Calculated properties

At the HSE06 hybrid DFT level, niobium(V) oxybromide (C2/m) (on the lattice of PaOBr3) shows a calculated direct gap E_g,dir of 2.550 eV.
At the SevenNet-l3i5+D3(BJ) (machine-learned potential) level, AlNO4 (I-4) shows a heat of formation of -1.07 eV per atom.